Computed values

CeCsCuTe₃ (Cmcm) was studied in PBE, where its formation energy equals -1.01 eV/atom.

PbPt₂Te₃ (P-3m1) was studied in r²SCAN+rVV10, where its formation energy equals -0.43 eV/atom.

AuLuMg (P-62m) was studied in r²SCAN, where its formation energy equals -0.70 eV/atom.

Within r²SCAN+rVV10, Na2NiCo2S4 (C2/m) is found to have a formation energy of -0.64 eV/atom.

Ga₉Ni₇ (P-31m) was studied in PBE, where its formation energy equals -0.38 eV/atom.

Within r²SCAN+rVV10, Fe2As (P4/nmm) is found to have a formation energy of -0.04 eV/atom.

Ba4AsF11 (I4) was studied in HSE06, where its formation energy equals -3.52 eV/atom.

B₄MnSc (Cmmm) was studied in r²SCAN, where its formation energy equals -0.70 eV/atom.

AcCu₂LaTe₄ (C2/m) was studied in PBEsol, where its formation energy equals -0.96 eV/atom.

Within r²SCAN+U, Cl₆Mn₂Sn (Pnnm) is found to have a formation energy of -1.43 eV/atom.

Fe₅O₈ (P-1) was studied in r²SCAN+U, where its formation energy equals -1.56 eV/atom.

Within r²SCAN, C₄K₃N₄O₂Re (P-1) is found to have a formation energy of -0.64 eV/atom.

Hf2Zr2Zn3 (I4/mmm) was studied in r²SCAN, where its formation energy equals -0.27 eV/atom.

BBr₄K (Pmn2₁) was studied in PBE, where its formation energy equals -0.95 eV/atom.

CLa₂N₂O₂ (Fmmm) was studied in r²SCAN, where its formation energy equals -2.25 eV/atom.

Within r²SCAN+D4, (S2Cl)(AsF6) (P1) is found to have a formation energy of -1.62 eV/atom.

Na3Sb (Cmcm) was studied in PBE, where its formation energy equals -0.35 eV/atom. Experiment gives Na3Sb (P63/mmc) a formation enthalpy of -219.5 kJ/mol (298 K).

Within PBE, AgGaSSe (P2₁/c) is found to have a formation energy of -0.40 eV/atom.

Within r²SCAN, AlFGeSr (P3m1) is found to have a formation energy of -1.78 eV/atom.

Sb₂SeTe₂ (R3m) was studied in r²SCAN+D4, where its formation energy equals -0.16 eV/atom.

Within r²SCAN, ZrTiNi6 (P63/mmc) is found to have a formation energy of -0.42 eV/atom.

Within r²SCAN+rVV10, Y2Rh3B3C2 (P4/nmm) is found to have a formation energy of -0.66 eV/atom.

NaO₄Ti₂ (P1) was studied in r²SCAN, where its formation energy equals -2.98 eV/atom.

AsF₆Li (Fm-3m) was studied in r²SCAN, where its formation energy equals -2.57 eV/atom.

NiSc₂Y (Pnma) was studied in PBE, where its formation energy equals -0.26 eV/atom.

F₆SnTl₂ (Fm-3m) was studied in r²SCAN+U, where its formation energy equals -2.45 eV/atom.

Cl₄NbO₄Tc (Amm2) was studied in r²SCAN+rVV10, where its formation energy equals -1.58 eV/atom.

MoBrCl2 (Cmcm) was studied in r²SCAN+U+rVV10, where its formation energy equals -1.13 eV/atom.

Within r²SCAN, CuMnFeTe3 (Cc) is found to have a formation energy of -0.22 eV/atom.

Within r²SCAN, KLiV2O6 (Fdd2) is found to have a formation energy of -2.49 eV/atom.

Within r²SCAN, BaGa2Sb2O7 (R32) is found to have a formation energy of -2.03 eV/atom.

Within PBE, CsI₆Pa (I4₁) is found to have a formation energy of -1.14 eV/atom.